First-principles data

crystal	symmetry	method	result
LiCa₂Ga	Fm3̄m	r2SCAN meta-GGA	density ρ 2.49 g/cm3; decomposition energy (negative if stable) -4 meV/atom; cohesive energy of the solid 2.45 eV atom⁻¹; density of states at the Fermi level 0.55 per eV per atom
ZrFe₄Al	F4̄3m	r2SCAN meta-GGA	density ρ 6.95 g/cm3; cohesive energy of the solid 4.84 eV atom⁻¹; density of states at the Fermi level 0.73 per eV per atom
P4O2S6	C2/c	r²SCAN+D4	density ρ 2.15 g/cm3
Tl₂CeCl₆	Fm3̄m	r2SCAN meta-GGA	density ρ 4.64 g/cm3; cohesive energy of the solid 3.56 eV atom⁻¹
Sr2TaVO6	C2/m	DFT (PBE)	density ρ 6.63 g/cm3; decomposition energy (negative if stable) -19 meV/atom; cohesive energy of the solid 6.43 eV atom⁻¹; density of states at the Fermi level 0.40 per eV per atom
CaYMn2O6	P21/m	r2SCAN meta-GGA	density ρ 5.19 g/cm3; decomposition energy (negative if stable) -13 meV/atom; cohesive energy of the solid 5.82 eV atom⁻¹; density of states at the Fermi level 0.15 per eV per atom
ZrH	R3̄	r2SCAN meta-GGA	density ρ 6.14 g/cm3; decomposition energy (negative if stable) 66 meV/atom; cohesive energy of the solid 4.43 eV atom⁻¹; density of states at the Fermi level 0.27 per eV per atom
La₂NiReO₆	R3̄	r²SCAN+U+rVV10	density ρ 8.31 g/cm3
LiAl(CN₂)₂	C2/m	r2SCAN meta-GGA	density ρ 2.42 g/cm3; decomposition energy (negative if stable) 35 meV/atom; cohesive energy of the solid 5.56 eV atom⁻¹
SrZnSb₂	Pnma	r2SCAN meta-GGA	density ρ 5.84 g/cm3; decomposition energy (negative if stable) -6 meV/atom; cohesive energy of the solid 2.78 eV atom⁻¹; density of states at the Fermi level 0.05 per eV per atom
Ba₃CoFe₂O₉	P6₃mc	r2SCAN meta-GGA	density ρ 6.42 g/cm3; decomposition energy (negative if stable) 23 meV/atom; cohesive energy of the solid 5.22 eV atom⁻¹
Cs₃FeWO₅	Cmc2₁	r²SCAN+U	density ρ 4.51 g/cm3; decomposition energy (negative if stable) 108 meV/atom
MnTi₂GeO₆	R3	r²SCAN+U	density ρ 4.53 g/cm3; decomposition energy (negative if stable) 142 meV/atom
RhSeCl	P6₃mc	r²SCAN+rVV10	density ρ 5.78 g/cm3; decomposition energy (negative if stable) -52 meV/atom; cohesive energy of the solid 4.04 eV atom⁻¹
IrTe₆Br₃	R3̄c	r²SCAN+rVV10	density ρ 6.42 g/cm3; decomposition energy (negative if stable) -37 meV/atom; cohesive energy of the solid 3.03 eV atom⁻¹
BaHgF₄	I4/mcm	r²SCAN+rVV10	density ρ 6.59 g/cm3; decomposition energy (negative if stable) 34 meV/atom; cohesive energy of the solid 3.99 eV atom⁻¹